First-principles data

zinc-blende GeSi [F-43m], Nb on Ge's site
functional: r²SCAN with HSE06 band edges
remark: a charge may not be stable; unreliable, as a larger cell changes the relaxation energy greatly
mean phonon energy (electron capture at charge 0): 29 meV

zinc-blende BP [F-43m, #216], Cu at the B position
functional: r²SCAN with HSE06 band edges
remark: may be too deep; unreliable, as a larger cell changes the relaxation energy greatly; this method missed its lab check on levels
mean phonon energy (electron capture at charge +1): 63 meV

zinc-blende GaAs [F-43m], Ir on Ga's site
functional: DFT-HSE06
remark: unreliable, as a larger cell changes the relaxation energy greatly
mean phonon energy (electron capture at charge +1): 19 meV